Task: estimate the LAK on r2SCAN geometries result for an O atom (bonded to 3 Ga at 1.88 to 1.96 Å) in amorphous mixed oxide of indium, gallium and zinc in the atomic proportions 1:3:2 (quenched sample no. 4, free of defects) (remark: such values missed their lab check; a learned potential made the glass).
Answer: quadrupole coupling C_Q of ¹⁷O 4.36 MHz

Q: What does DFT (r2SCAN) give for an O atom (bonded to 1 In, 1 Ga and 2 Zn; 3.82 Å from the defect) at interstitial H (charge -1; as H on metal; nearest metals Ga at 1.6 Å, Zn at 1.8 Å, Zn at 2.5 Å, Ga at 2.6 Å and Zn at 2.7 Å) in amorphous InGaZnO4 (cooled at 3 K/ps) (remark: such values missed their lab check; a learned potential made the glass; usually not the lowest form at this charge)?
A: The quadrupole coupling C_Q of ¹⁷O is 3.06 MHz and the field-gradient asymmetry η is 0.13.